Simulation summary

[DFT-PBEsol] Al3Co5 [#156]: density ρ = 6.619 g/cm^3, mean nearest-neighbour distance = 2.429 Å, a-axis lattice constant = 2.619 Å, lattice parameter c = 15.86 Å, average of the 12 shortest interatomic distances from the Co site = 2.530 Å
[hybrid DFT (HSE06)] SnGeO3 [#63]: density ρ = 6.026 g/cm^3, mean nearest-neighbour distance = 1.982 Å, a-axis lattice constant = 2.907 Å, b-axis lattice constant = 12.06 Å, lattice parameter c = 7.523 Å, average of the 8 shortest interatomic distances from the Sn site = 2.665 Å
[DFT (r2SCAN)] PtRhIr2Ca4N4 [#69]: density ρ = 7.464 g/cm^3, mean nearest-neighbour distance = 2.103 Å, a-axis lattice constant = 7.445 Å, b-axis lattice constant = 7.502 Å, lattice parameter c = 14.32 Å, average of the 2 shortest interatomic distances from the Rh site = 1.851 Å
[DFT (r2SCAN)] K2Pd [P6/mmm]: density ρ = 3.511 g/cm^3, mean nearest-neighbour distance = 3.231 Å, a-axis lattice constant = 5.394 Å, lattice parameter c = 3.466 Å, average of the 14 shortest interatomic distances from the Pd site = 3.550 Å
[DFT-PBEsol] Ge7S5Se2 [C2/m]: density ρ = 4.972 g/cm^3, mean nearest-neighbour distance = 2.675 Å, b-axis lattice constant = 3.823 Å, lattice parameter c = 9.361 Å, lattice angle β of the conventional cell = 112.1 deg, average of the 6 shortest interatomic distances from the Ge site = 2.702 Å
[DFT-PBEsol] MnCo [#164]: density ρ = 8.732 g/cm^3, mean nearest-neighbour distance = 2.386 Å, a-axis lattice constant = 3.933 Å, lattice parameter c = 9.702 Å, average of the 8 shortest interatomic distances from the Mn site = 2.406 Å
[DFT (r2SCAN)] SnHf3 [#223]: density ρ = 12.58 g/cm^3, mean nearest-neighbour distance = 2.867 Å, a-axis lattice constant = 5.569 Å, average of the 14 shortest interatomic distances from the Hf site = 3.236 Å
[DFT-PBEsol] Al3Pt2Ru4Ti3 [#164]: density ρ = 10.09 g/cm^3, mean nearest-neighbour distance = 2.562 Å, a-axis lattice constant = 4.294 Å, lattice parameter c = 10.49 Å, average of the 8 shortest interatomic distances from the Pt site = 2.668 Å